Simulation summary

crystal	symmetry	case	method	remark	result
zinc blende AlN with Si on 4.17% of the cation sites and C on 4.17% of the anion sites	-	stress-free, one quasi-random Al46Si2C2N46 cell	DFT-LDA	not checked against measurements	cell length a 4.343 Å
the second intermediate in the aqueous cleavage of the Si-N bond of Si(NH2)(OH)2-NHSiH3 (a cluster model of silicon nitride) by two HF	-	3 further explicit waters, etchant at 1 mol/L, its parts already together, associative path; at this point: adduct	B3LYP-D4/C-PCM	-	Si(central)–N(leaving) bond length 1.969 Å; length of the new Si-F bond 1.646 Å; angle between the newly bound group and the leaving group at the reaction center 86 degrees
cubic diindium trioxide	-	N–Mg defect pair (N_O–Mg_In), ground-state configuration in each charge state	hybrid DFT (HSE06)	the supercell may bias an open shell's anisotropy; not checked against measurements	minimum eigenvalue of the elastic dipole tensor P(q = +1), electron chemical potential at the VBM (positive for a defect that expands the host) -4.4 eV; P_2 (principal elastic dipole components ordered P_1 ≤ P_2 ≤ P_3, positive = expansive), q = +1, E_F = E_VBM 1.3 eV; maximum eigenvalue of the elastic dipole tensor P_ij for q = +1 and E_F = E_VBM (positive = expansive) 3.1 eV
α-quartz silicon(IV) oxide	P3221	Sn–Al defect pair (Sn_Si–Al_Si), total magnetization (μB): 2 for q = +1, 1 for q = 0, metastable minimum for q = 0	DFT (r2SCAN)	one charge would lose its carrier to a band; depends on the cell's size	mass-weighted displacement ΔQ between charge states +1 and 0 1.96 amu^½ Å; largest single-atom relaxation between charge states +1 and 0 0.16 Å
amorphous Ta2O5	-	reaction Ta-O + CH3OH → Ta-OCH3 + H-O of one molecule with one Ta-O bond, at one 1.84 Å bond picked as typical, with the attacked Ta bonded to 6 O, and the leaving O to 2 Ta at an angle of 145° to the bond	transition-state theory on r2SCAN+rVV10	not checked against measurements; a learned potential made the glass; other bonds change too; may be several orders of magnitude too high; the search is unsure in glasses with a metal; includes the molecule's move from another atom, where it may react more easily; rough, as the saddle's unstable mode wasn't resolved; the attacked bond doesn't fully break; a higher saddle may lie on the way; the search may have missed a lower form; no tunnelling or back reaction	log10 of the rate constant in s⁻¹ from the pre-reaction complex at 25 °C -10.5
monoclinic hafnium(IV) oxide	-	W–Si defect pair (W_Hf–Si_Hf), total magnetization (μB): 1 for q = -1, 2 for q = -2, metastable minimum for q = -2	DD-r2SCAN + one-dimensional multiphonon theory with HSE06 coupling	may be a broken-symmetry spin state; such values missed their lab check badly, and real capture can be far faster	electron-capture cross section of the -1 charge state at room temperature, direct multiphonon process 1.9e-16 cm²
O abstraction from HCOOH* forming CHOH* and O* on Ir(211) functionalized with 1.6 acac per nm²	-	1.82 nm² cell, acac: acetylacetonate	harmonic transition-state theory on r2SCAN+rVV10//rev-vdW-DF2	the same calculation in rev-vdW-DF2 missed its lab check on clean surfaces' barriers; the layer rearranges into a lower form than its reference; the layer has a lower arrangement that the search missed; counts from the reactant's rearranged layer; the top may be too high, as its layer is in a higher form than the reactant's; the search may have missed a lower arrangement of the layer	log10(k_f/s⁻¹) at 200 °C 3.6; log10(k_f/s⁻¹) at 300 °C 5.0; log10(k_f/s⁻¹) at 400 °C 6.0
[VO(H2O)5]²⁺ + H2PO4⁻ = [VO(H2PO4)(H2O)4]⁺ + H2O (aqueous)	-	ligand, in any protonation state: phosphate	ωB97M-V/SMD//B3LYP-D4 with 12 explicit outer waters	this method missed its lab check; the method's mean absolute error on like measurements is 2.5 log units; a structure keeps a stray imaginary mode	log10 K_assoc at T = 25 °C 2.1; standard Gibbs free energy change for the reaction at 25 °C -12.3 kJ/mol
wet-etch step in which H2O2 cleaves the In-N bond of InCl2(H2O)-NHIn(OH)2(H2O), a cluster representing InN, in water without breaking its own O-O bond	-	3 additional explicit H₂O, etchant at 1 mol L⁻¹, path starting with binding of the new group at the metal center	ωB97M-V/SMD//B3LYP-D4	this method missed its lab check; includes the metal's uptake of water; the metal may hold too few waters; forms with a further bridge, which can be much lower, were left out	Gibbs energy change ΔG for forming the prereaction complex from the separated reactants at 25 °C -26.6 kJ/mol; ΔG‡(TS1) vs. separated reactants (In–O formation + H transfer, 25 °C) -8.8 kJ/mol; Gibbs free energy change from the separated reactants to the bond-intact intermediate bearing a new non-water ligand on the metal center at 25 °C -28.3 kJ/mol; free energy of the second transition state (In–N bond breaking and 2 hydrogen transfers) with respect to the isolated reactants at 25 °C 33.0 kJ/mol; Gibbs energy ΔG of the post-reactive complex relative to the reactants at infinite separation (25 °C) -46.7 kJ/mol
bare Ge(100), with buckled dimers (p(2×2))	-	O atom (bonded to C and Si, and to Ge of the surface) of intact adsorbed SiMe3(OMe), coverage 0.78 per nm²	r2SCAN ΔSCF on r2SCAN+rVV10 geometries	its lab check passed, but had no case like this	E_B(O 1s) (adsorbate-free surface E_vac = 0, calibrated to one experimental line) 537.92 eV
tetragonal MgZnSe2	P-4m2	Er incorporated on the Mg sublattice, ordered phase of the alloy	hybrid DFT (HSE06)	-	nearest-neighbour Er–Se distance, charge state +1 2.66 Å; magnitude of the Er displacement from its lattice site for defect charge +1 0.01 Å
Mn-doped InAs (F-43m, 5.6×10²⁰ cm⁻³, 3.12% of In sites substituted)	-	neutral dopant repeated periodically, cell clamped at the dopant-free r2SCAN+rVV10 lattice, SO coupling ignored	DFT (r2SCAN)	the same calculation in HSE06 missed its lab check	calculated bandgap shift upon doping, measured between the host-like band edges 0.038 eV